Calculated properties

When a (10-10)-oriented surface of Al5GaN6 (No. 157) (slab thickness = 9.4 Å) is calculated with GGA-PBE, the VBM depth below vacuum is 5.83 eV.

When LiNaS (No. 216) is calculated with LAK, the V/N is 19.4 Å3/atom.

As measured, bulk GaP (zincblende, F-43m) has a band gap of 2.25 eV (indirect). We ran HSE06@PBE on the (110) surface of zinc-blende GaP (F-43m) (11.5 Å film) and found that its theoretical energy band gap is 1.75 eV.

When a two-dimensional crystal of FeMnSe2 (No. 115) (4-layer) is calculated with rev-vdW-DF2, the near-Fermi-level density of states (DOS, window half-width ≈ 0.2 eV) is 0.894 states/eV per atom, the spin polarisation near the Fermi level is 1.07 % and the highest spin moment of any atom is 1.544 μB.